First-principles data

MnCdTl₂F₆ [Fm3̄m] | r2SCAN+U | magnetic moment 0.00 μB per atom
C24H24CoN6O4 [P-1] | r2SCAN+rVV10 | electrons per atom (filled shells, N 2p) 3.0 | band centre from the valence band top (filled shells, N 2p) -5.50 eV | electrons per atom (filled shells, H 1s) 0.6 | band centre from the valence band top (filled shells, H 1s) -6.53 eV | electrons per atom (filled shells, Co 3d) 7.2 | band centre from the valence band top (filled shells, Co 3d) -1.88 eV
NiNa₃K₃F₈ [R3̄m] | r2SCAN+U | nearest neighbours (Ni–F) 2.04 Å | nearest neighbours (Na–F) 2.31 Å | nearest neighbours (K–F) 2.59 Å
Cu7Zn2Ga2 [Imm2] | r²SCAN | electrons per atom (filled shells, Ga 4p) 3.0 | band centre from the Fermi level (filled shells, Ga 4p) -3.90 eV
Ag₆Pd₆Ba [Immm] | r²SCAN | mean Bader basin volume (Ba) 23.5 Å³ | mean Bader basin volume (Pd) 17.7 Å³ | mean Bader basin volume (Ag) 17.7 Å³
BiPd₆ [R3̄m] | r²SCAN (remark: elastically unstable) | density 12.4 g/cm³
C₁₀H₁₈N₂NiO₈ [P2₁/c] | r2SCAN+rVV10 shifted to the HSE06 gap | onset of direct absorption at 1 per μm 4.55 eV | calculated onset above band gap 0.14 eV | onset of direct absorption at 10 per μm 4.60 eV | direct absorption at 589 nm 0.00 per μm | efficiency of an ideal solar cell 0.5 μm thick by direct absorption 0.0 %
V₃LaO₉ [P2₁/m] | r2SCAN+SOC | valence spin splitting 0.00 meV | valence spin splitting coefficient α 0.00 eV Å | conduction spin splitting 0.00 meV | conduction spin splitting coefficient α 0.00 eV Å
Al₂PtSr [Cmcm] | r²SCAN | width of hyperbolic range 0.00 eV | mean interband ε2 from 800 to 2500 nm 28
AsP [P3̄m1] | r2SCAN+rVV10 | mean Bader basin volume (As) 23.9 Å³ | mean Bader basin volume (P) 23.2 Å³
In3O4F [Cc] | r2SCAN shifted to the HSE06 gap | refractive index at long wavelengths 1.91 | electronic permittivity 3.65 | refractive index at 589 nm 1.97 | birefringence at long wavelengths 0.033 | birefringence at 589 nm 0.043 | onset of direct absorption at 1 per μm 2.99 eV
Y₃AsTe₂ [P3̄m1] | r2SCAN+rVV10 | colour CIELAB (L*) 50 | colour CIELAB (a*) -3 | colour CIELAB (b*) -10 | colour CIELAB (C*) 11
Co2V2O7 [P21/c] | r2SCAN+U | shear modulus 50.9 GPa | Young's modulus 132 GPa | Poisson ratio 0.30 | density 4.28 g/cm³ | hydrostatic bulk modulus 108 GPa | universal anisotropy index 0.12
Ru₄La₃Si₁₂ [Cmce] | r²SCAN | nearest neighbours (Ru–Si) 2.38 Å | nearest neighbours (La–Si) 3.04 Å
Ac₂P₃N₇ [C2/c] | HSE | calculated band gap 4.23 eV
C₁₄H₂₂ [P2₁/c] | r2SCAN+rVV10 shifted to the HSE06 gap | refractive index at long wavelengths 1.67 | electronic permittivity 2.78 | refractive index at 589 nm 1.69 | birefringence at long wavelengths 0.061 | birefringence at 589 nm 0.067 | Abbe number 35
GaFeMn₂O₆ [P1] | r2SCAN+U shifted to the HSE06 gap | calculated onset above band gap 0.04 eV | onset of direct absorption at 10 per μm 2.55 eV | direct absorption at 589 nm 4.0 per μm | efficiency of an ideal solar cell 0.5 μm thick by direct absorption 25.5 %
ThPo₂Cl₂ [C2/m] | r2SCAN+rVV10 | mean Bader charge (Th) 2.24 e | mean Bader charge (Po) -0.41 e | mean Bader charge (Cl) -0.71 e
C₆H₈FeN₄O₃ [P1̄] | r2SCAN+SOC | valence spin splitting 0.00 meV | valence spin splitting coefficient α 0.00 eV Å | conduction spin splitting 0.00 meV | conduction spin splitting coefficient α 0.00 eV Å
ThAuRbTe₃ [Cmcm] | r2SCAN+rVV10 | energy above hull 0.0 meV/atom | cohesive energy 4.24 eV/atom | density 7.23 g/cm³ | formation energy with spin-orbit coupling -1.153 eV/atom
UNiRbTe₃ [P2₁/m] | r2SCAN+rVV10 | nearest neighbours (Ni–Te) 2.52 Å | nearest neighbours (U–Te) 3.03 Å | nearest neighbours (Rb–Te) 3.63 Å
AlNbZrC [P6₃mc] | r²SCAN (remark: metallic, and in good metals electrons carry most of the heat) | electronic thermal conductivity by Wiedemann Franz at 300 K 34 W/(m K) | bulk over shear modulus 1.43 | longitudinal sound speed 7.23 km/s | transverse sound speed 4.35 km/s | mean sound speed 4.81 km/s | Debye temperature 570 K | minimum lattice thermal conductivity 1.4 W/(m K)
BiZnMg₁₄ [P6̄m2] | r²SCAN | interband ε2 (0.5 eV) 179 | interband ε2 (0.75 eV) 105 | interband ε2 (1 eV) 74 | interband ε2 (1.25 eV) 53 | interband ε2 (1.5 eV) 36 | interband ε2 (2 eV) 16
Ba2InSnTe5 [Cmc21] | r2SCAN+rVV10 | field gradient Vzz (In) 6.21 ×10²¹ V/m² | field gradient's asymmetry (In) 0.55 | quadrupole coupling size (In) 116 MHz | highest NQR line (In) 18.8 MHz | field gradient Vzz (Sn) -6.33 ×10²¹ V/m² | field gradient's asymmetry (Sn) 0.15